When Ba3HfSn2O9 (P4/mmm) (on the lattice of Sr3HfSn2O9) is calculated with PBEsol, the mean electron effective mass is 0.28 electron masses.

When Hf$_{2}$Ba$_{2}$N$_{3}$H$_{3}$ (P$\bar{4}$m2) is calculated with LAK, the mean electron effective mass is 0.42 electron masses.

When TaScBa$_{2}$O$_{6}$ (P4/mmm) (-2.4% biaxial strain in the (001) plane) is calculated with PBE (remark: doubtful), the mean electron effective mass is 0.43 electron masses.

We ran rVV10 on B4N3P (Amm2) (remark: doubtful) and found that its mean electron effective mass is 0.88 electron masses.

When ScInCu$_{2}$O$_{4}$ (P$\bar{3}$m1) is calculated with PBE, the mean electron effective mass is 0.48 electron masses.

We ran PBEsol on Ge$_{2}$SnO$_{4}$ (Pbam) and found that its mean electron effective mass is 0.49 electron masses.

We ran PBE on PbSiCSe (R3m) (at 2 GPa) (remark: doubtful) and found that its mean electron effective mass is 0.16 electron masses.

We ran r2SCAN on ordered Sn$_{0.25}$Ge$_{0.25}$Si$_{0.5}$O$_{2}$ (C2/m) and found that its mean electron effective mass is 0.33 electron masses.